First-principles data

GFN1-xTB (tight binding) predicts that Se-site Te (Te(Se)) in hexagonal NbWS₂Se₂ in P6̄m2, #187 (1 in 8) has a density of states within about 0.4 eV of the Fermi energy of 0.565 states/eV per atom. DFT-LDA gives TiNiSi-type MnCoSi a density of states within about 0.4 eV of the Fermi energy of 0.816 states/eV per atom, a spin polarization P close to the Fermi level of -14.09 % and a largest single-site spin moment (m_max) of 2.649 Bohr magnetons. As measured, MnCoSi (Pnma) has an ordered moment of 3 μB (TiNiSi type, for Mn, approximate). WC predicts that Ni-site Pd (Pd(Ni)) (next to 2 Ge, 4 Ni and 4 Si) in monoclinic PtNi₃GeSi₃ in Pm, #6 (16.7% Pd) has a density of states within about 0.4 eV of the Fermi energy of 0.293 states/eV per atom. DFT (PBE) predicts that monoclinic Sn₄S₅Te₂Se in Cm, #8 has a density of states within about 0.4 eV of the Fermi energy of 0.187 states/eV per atom. DFT-LDA gives cubic Hf₃TiN₄ in Pm3̄m, #221 a density of states within about 0.4 eV of the Fermi energy of 0.372 states/eV per atom. DFT (PBE) gives Sn substituting for Sc in rock-salt ScN in Fm-3m (1 in 16) a density of states within about 0.4 eV of the Fermi energy of 0.075 states/eV per atom. AM05 gives N-site P (P(N)) (next to 3 Hf and 3 Nb) in rhombohedral Hf₂Zr₂NbN₅ in R3m, #160 (1 in 20) a density of states within about 0.4 eV of the Fermi energy of 0.323 states/eV per atom. DFT (PBEsol) gives hexagonal Cu₃Sn in P6₃/mmc, #194 a density of states within about 0.4 eV of the Fermi energy of 0.257 states/eV per atom. DFT (PBEsol) gives hexagonal Zr₃Nb₂Ga₃ in P6₃/mcm, #193 a density of states within about 0.4 eV of the Fermi energy of 0.652 states/eV per atom. r2SCAN meta-GGA predicts that Pd substituting for Rh in Zr2Rh in I4/mcm (1 in 8) has a density of states within about 0.4 eV of the Fermi energy of 1.202 states/eV per atom. r2SCAN meta-GGA gives a freestanding sheet of NbWS₄ a density of states within about 0.4 eV of the Fermi energy of 0.402 states/eV per atom. r2SCAN+D3(BJ)-ATM predicts that P substituting for Ge (site 3 of 3) in SnSi4C2Ge3 in Cm (1 in 9) has a density of states within about 0.4 eV of the Fermi energy of 0.094 states/eV per atom.